Compound; Symmetry; Case; Method; Bader charge of In (one atom 0.6 Å from the defect's centre) [e]; Bader charge of P (mean over 3 atoms 2.6 Å from the defect's centre) [e]; Bader charge of In (mean over 3 atoms 4.1 Å from the defect's centre) [e]; Bader charge of In (mean over 3 atoms 4.3 Å from the defect's centre) [e]; Bader charge of P (mean over 3 atoms 4.9 Å from the defect's centre) [e]; Bader charge of P (one atom 5.0 Å from the defect's centre) [e]
zinc-blende indium monophosphide; F-43m, No. 216; selenium–hydrogen defect pair (Se_P–H_i), q = 0; r2SCAN; 0.87; -0.82; 0.87; 0.85; -0.81; -0.82